First-principles data

Q: What does DFT (PBE) give for cubic zirconium dioxide [Fm-3m]?
A: The lattice parameter a is 5.102 angstrom, the ρ_calc is 6.163 g/cm^3 and the nearest-neighbor distance averaged over all atoms is 2.209 angstrom.
As measured, ZrO2 (Fm-3m) has a = 5.08 Å (fluorite) and a density of 5.9 g/cm³ (cubic, stabilised with CaO).

Task: estimate the optB88-vdW result for NbNi9Al2 [P4/mmm] (remark: doubtful).
Answer: near-Fermi-level density of states (DOS, window half-width ≈ 0.4 eV) 0.529 states/eV per atom

Q: What does MACE-MPA-0+D3(BJ) (machine-learned potential) give for tetragonal ScBiO₂Te [I4mm]?
A: The incompressibility is 92 GPa.

Task: estimate the DFT (PBE) result for 8H-zinc sulphide [P6₃mc] (uniaxially strained by +1.5% along [0001]).
Answer: calculated minimum direct band gap 1.954 eV
As measured, unstrained ZnS (8H, P63mc) has a band gap of 3.83 eV.

Q: What does DFT (PBE) give for monoclinic Mg₃Hg₃Se₅S [Cm] ((001)-plane biaxial strain: +1%) (remark: doubtful: the gap is so narrow that the bands may be inverted)?
A: The electron effective mass m* is 0.04 m₀.

Task: estimate the EAM (force field) result for Pt3Cu [P-6m2].
Answer: volume 14 Å^3/atom

Task: estimate the DFT (r2SCAN) result for olivine LMP (uniaxially strained by -1.5% along [001]) (remark: not the ground state).
Answer: magnetization M 0.7 μB/atom

Task: estimate the DFT (PBEsol) result for 1T-RhTe2 [P-3m1].
Answer: lattice parameter a 3.908 angstrom, c lattice constant 5.299 angstrom, ρ_calc 8.486 g/cm^3, nearest-neighbor distance averaged over all atoms 2.635 angstrom, shortest center-to-vertex distance in the Rh coordination polyhedron 2.635 angstrom and longest Rh bond length in the first coordination shell 2.635 angstrom
In the lab, RhTe2 (P-3m1) shows a = 3.92 Å (CdI2 type, high-temperature phase) and a density of 8.26 g/cm³ (X-ray density).

Task: estimate the SevenNet-l3i5 (machine-learned potential) result for PdNiGaAg [Cm].
Answer: incompressibility 130 GPa

Q: What does DFT (PBEsol) give for tetragonal lead hafnate (PbHfO₃) [P4mm]?
A: The minimum optical phonon frequency ω_min at the Γ point (imaginary modes negative) is -53.54 cm⁻¹, the direction-averaged optical dielectric constant is 6.119, the static refractive index n(0) averaged over directions is 2.474 and the optical anisotropy Δn (n_e − n_o) is -0.075.

Q: What does DFT (LDA) give for tetragonal BST50 (BaSrTi₂O₆) [P4/mmm]?
A: The volume is 12 Å^3/atom.

Task: estimate the GFN1-xTB (tight binding) result for rhombohedral ordered Si₀.₅Ge₀.₅ [R-3m] ((0001)-plane biaxial strain: -0.5%).
Answer: volume 23 Å^3/atom

Q: What does PET-MAD-S 1.6 (machine-learned potential) give for Zr4Mo2CN [P-3m1]?
A: The minimum optical phonon frequency ω_min at the Γ point (imaginary modes negative) is -59.45 cm⁻¹.

Task: estimate the DFT (PBE) result for orthorhombic PtNiSi₂ [Pmn2₁] ((100)-plane biaxial strain: +0.8%).
Answer: near-Fermi-level density of states (DOS, window half-width ≈ 0.2 eV) 0.313 states/eV per atom, E(ε) − E(0) 1.119 meV/atom and half-trace of the in-plane stress tensor (compression negative) 1.546 GPa

Q: What does DFT (r2SCAN) give for BiFe2AlO6 [R3]?
A: The largest atomic spin magnetic moment is 3.976 Bohr magnetons.

Q: What does r2SCAN+SOC give for PtCu3Sn4 [P2/m]?
A: The near-Fermi-level density of states (DOS, window half-width ≈ 0.2 eV) is 0.339 states/eV per atom.